Al–As bond cleavage in Al(OH)₂(H₂O)-AsH₂ (a cluster model of AlAs) by HBr in aqueous solution, with 3 extra waters treated explicitly, 1 mol L⁻¹ preassembled etchant, direct pathway involving no adduct by ωB97M-V/SMD//B3LYP-D4 (remark: this method missed its lab check; includes the metal's uptake of water; the metal may hold too few waters) => Gibbs energy of the reactant complex relative to the separated reactants (25 °C) -26.1 kJ/mol, Gibbs energy of the first transition state relative to the separated reactants (H transfer, 25 °C) 26.3 kJ/mol, Gibbs energy of the intermediate relative to the separated reactants (with the bond whole and no new group other than water on the metal, 25 °C) -73.6 kJ/mol, Gibbs energy of the second transition state relative to the separated reactants (Al-Br forms and Al-As breaks, 25 °C) -31.2 kJ/mol, Gibbs energy of the product complex relative to the separated reactants (25 °C) -83.4 kJ/mol
aqueous reaction of the OH⁻ ion with B(OH)₂-OSi(OH)₃ (a model cluster for borosilicate glass) that breaks the B–O bond, 6 additional explicit H₂O, etchant at 1 mol L⁻¹, associative reaction path by ωB97M-V/SMD//B3LYP-D4 (remark: this method missed its lab check) => Gibbs energy of the reactant complex relative to the separated reactants (25 °C) -29.6 kJ/mol, Gibbs energy of the first transition state relative to the separated reactants (B-O forms, 25 °C) 1.4 kJ/mol, Gibbs energy of the first intermediate relative to the separated reactants (adduct, 25 °C) -1.2 kJ/mol, Gibbs energy of the second transition state relative to the separated reactants (2 H transfers, 25 °C) 4.7 kJ/mol, Gibbs energy of the second intermediate relative to the separated reactants (adduct, 25 °C) -39.1 kJ/mol, Gibbs energy of the third transition state relative to the separated reactants (B-O breaks, 25 °C) 2.1 kJ/mol
aqueous-phase rupture of the Si-H bond of Si(OSiH₃)(SiH₃)₂-H (Si native oxide cluster) by HF₂⁻ accompanied by NH₄⁺, 3 extra explicit H2O, [preassociated etchant] = 1 M, associative mechanism by ωB97M-V/SMD//B3LYP-D4 (remark: this method missed its lab check) => Gibbs energy of the reactant complex relative to the separated reactants (25 °C) 29.5 kJ/mol, Gibbs energy of the first transition state relative to the separated reactants (Si-F forms and 2 H transfers, 25 °C) 45.3 kJ/mol, Gibbs energy of the intermediate relative to the separated reactants (adduct, 25 °C) 37.4 kJ/mol, Gibbs energy of the second transition state relative to the separated reactants (Si-H breaks and H transfer, 25 °C) 63.7 kJ/mol, Gibbs energy of the product complex relative to the separated reactants (25 °C) -74.1 kJ/mol
Si nitride Si-N scission by HF (Si(OH)₃-NH₂ cluster, aqueous phase), 6 additional explicit H₂O, etchant at 1 mol L⁻¹, associative reaction path by ωB97M-V/C-PCM//B3LYP-D4 (remark: this method missed its lab check) => Gibbs energy of the reactant complex relative to the separated reactants (25 °C) -8.6 kJ/mol, Gibbs energy of the first transition state relative to the separated reactants (Si-F forms, 25 °C) 23.2 kJ/mol, Gibbs energy of the intermediate relative to the separated reactants (adduct, 25 °C) -41.7 kJ/mol, Gibbs energy of the second transition state relative to the separated reactants (Si-N breaks and H transfer, 25 °C) -22.1 kJ/mol, Gibbs energy of the product complex relative to the separated reactants (25 °C) -49.7 kJ/mol
the aqueous oxidation of the Ge-Ge bond of GeH2-Ge on an edge of a ten-atom cage cut from germanium and capped with H, as on a (100) face (a cluster model of germanium) by H2O2, 3 further explicit waters, etchant at 1 mol/L, one-step oxidation by LC-ωPBE-D3(BJ)/SMD//B3LYP-D4 (remark: this method missed its lab check) => Gibbs energy of the reactant complex relative to the separated reactants (25 °C) 21.2 kJ/mol, Gibbs energy of the transition state relative to the separated reactants (2 Ge-O bonds form, Ge-Ge breaks, O-O breaks and H transfer, 25 °C) 203.7 kJ/mol, Gibbs energy of the product complex relative to the separated reactants (25 °C) -313.4 kJ/mol
the aqueous cleavage of the Si-Si bond of Si(SiH3)2(OH)-SiH3 (a cluster model of silicon) by water (helped by NH3), 3 further explicit waters, etchant at 1 mol/L, direct path with no adduct by ωB97M-V/C-PCM//B3LYP-D4 (remark: this method missed its lab check) => Gibbs energy of the reactant complex relative to the separated reactants (25 °C) 22.0 kJ/mol, Gibbs energy of the first transition state relative to the separated reactants (Si-O forms, Si-Si breaks and H transfer, 25 °C) 64.9 kJ/mol, Gibbs energy of the intermediate relative to the separated reactants (with the bond broken and a new group on the center, 25 °C) 43.2 kJ/mol, Gibbs energy of the second transition state relative to the separated reactants (H transfer, 25 °C) 45.7 kJ/mol, Gibbs energy of the product complex relative to the separated reactants (25 °C) -67.8 kJ/mol
neutral hydrolysis of the B–O bond of the borosilicate glass model cluster B(OH)₂–OSi(OH)₃ in water, pure water, 2 explicit water molecules added, via the associative pathway by LC-ωPBE-D3(BJ)/SMD//B3LYP-D4 (remark: this method missed its lab check) => Gibbs energy of the reactant complex relative to the separated reactants (25 °C) 13.8 kJ/mol, Gibbs energy of the first transition state relative to the separated reactants (B-O forms, 25 °C) 46.3 kJ/mol, Gibbs energy of the first intermediate relative to the separated reactants (adduct, 25 °C) 42.4 kJ/mol, Gibbs energy of the second transition state relative to the separated reactants (3 H transfers, 25 °C) 69.8 kJ/mol, Gibbs energy of the second intermediate relative to the separated reactants (adduct, 25 °C) 58.6 kJ/mol, Gibbs energy of the third intermediate relative to the separated reactants (adduct, 25 °C) 67.9 kJ/mol
Si-O bond-breaking step in wet etching of low-k SiCOH (modeled by the Si(CH₃)F₂-OSiH₃ cluster) by aqueous HF₂⁻, 3 additional explicit H₂O, etchant at 1 mol L⁻¹, associative reaction path by DLPNO-CCSD(T)/CBS//B3LYP-D4 plus ωB97M-V/SMD solvation (remark: this method missed its lab check) => Gibbs energy of the reactant complex relative to the separated reactants (25 °C) 30.6 kJ/mol, Gibbs energy of the first transition state relative to the separated reactants (Si-F forms, 25 °C) 41.9 kJ/mol, Gibbs energy of the first intermediate relative to the separated reactants (adduct, 25 °C) 25.3 kJ/mol, Gibbs energy of the second intermediate relative to the separated reactants (adduct, 25 °C) 39.3 kJ/mol, Gibbs energy of the product complex relative to the separated reactants (25 °C) 10.2 kJ/mol
aqueous reaction of Br₂ with Ge(GeH₃)(OH)₂-GeH₃ (a model cluster for germanium) that oxidizes the Ge–Ge bond, single-step oxidation in 1 M etchant, 3 extra water molecules treated explicitly by r2SCAN-D4/SMD//B3LYP-D4 (remark: this method missed its lab check) => Gibbs energy of the reactant complex relative to the separated reactants (25 °C) 24.6 kJ/mol, Gibbs energy of the transition state relative to the separated reactants (2 Ge-Br bonds form, Ge-Ge breaks and Br-Br breaks, 25 °C) 42.5 kJ/mol, Gibbs energy of the product complex relative to the separated reactants (25 °C) -231.6 kJ/mol
hydrolytic cleavage of the silicon–oxygen bond of the low-k organosilicate model compound Si(CH₃)(OH)₂-OSiH₃ by H₃O⁺ in aqueous acid, 6 additional explicit H₂O, etchant at 1 mol L⁻¹, associative reaction path by r2SCAN-D4/SMD//B3LYP-D4 (remark: this method missed its lab check; probably too high, as the hydronium must stay beside the bond) => Gibbs energy of the reactant complex relative to the separated reactants (25 °C) 8.6 kJ/mol, Gibbs energy of the first transition state relative to the separated reactants (Si-O forms and H transfer, 25 °C) 70.3 kJ/mol, Gibbs energy of the intermediate relative to the separated reactants (adduct, 25 °C) 73.3 kJ/mol, Gibbs energy of the second transition state relative to the separated reactants (Si-O breaks, 25 °C) 76.3 kJ/mol, Gibbs energy of the product complex relative to the separated reactants (25 °C) 30.7 kJ/mol
SiH₂(OH)-GeH₃ + NH₄⁺/F⁻ (aqueous Si–Ge cleavage, SiGe cluster model), 3 extra explicit H2O, [preassociated etchant] = 1 M, associative mechanism by r2SCAN-D4/SMD//B3LYP-D4 (remark: this method missed its lab check) => Gibbs energy of the reactant complex relative to the separated reactants (25 °C) 11.3 kJ/mol, Gibbs energy of the first transition state relative to the separated reactants (Si-F forms, 25 °C) 38.1 kJ/mol, Gibbs energy of the first intermediate relative to the separated reactants (adduct, 25 °C) 30.9 kJ/mol, Gibbs energy of the second transition state relative to the separated reactants (Si-Ge breaks, 25 °C) 39.6 kJ/mol, Gibbs energy of the second intermediate relative to the separated reactants (with the bond broken and a new group on the center, 25 °C) 21.5 kJ/mol, Gibbs energy of the third transition state relative to the separated reactants (H transfer, 25 °C) 12.9 kJ/mol
Si–N bond cleavage in SiF₃-NHCH₃ (a cluster model of SiCN) by HF in aqueous solution, 3 additional explicit H₂O, etchant at 1 mol L⁻¹, associative reaction path by ωB97M-V/C-PCM//B3LYP-D4 (remark: this method missed its lab check) => Gibbs energy of the reactant complex relative to the separated reactants (25 °C) 28.3 kJ/mol, Gibbs energy of the first transition state relative to the separated reactants (Si-F forms and 2 H transfers, 25 °C) 35.6 kJ/mol, Gibbs energy of the first intermediate relative to the separated reactants (adduct, 25 °C) 12.4 kJ/mol, Gibbs energy of the second intermediate relative to the separated reactants (adduct, 25 °C) -62.2 kJ/mol, Gibbs energy of the third transition state relative to the separated reactants (Si-O forms, 25 °C) -49.1 kJ/mol, Gibbs energy of the third intermediate relative to the separated reactants (adduct, 25 °C) -81.3 kJ/mol